First-principles data

We ran PBEsol on the (11-20) facet of ordered Ge0.25Si0.75 (space group R3m, no. 160) (5.8 Å film, hydrogen-capped) and found that its ionization energy is 4.76 eV.